DFT results

crystal & symmetry & system & method & unit-cell parameter a [angstrom] & cell parameter along the c axis [angstrom] & calculated density [g/cm³] & ⟨dNN⟩ [angstrom] & shortest Co–X distance (X in the first shell) [angstrom] & longest Co bond length in the first coordination shell [angstrom] \\
\hline
Mn3Co3GaGe & P4mm & under uniaxial strain of +1% in the [001] direction & PBEsol & 3.795 & 6.346 & 8.792 & 2.435 & 2.417 & 2.686 \\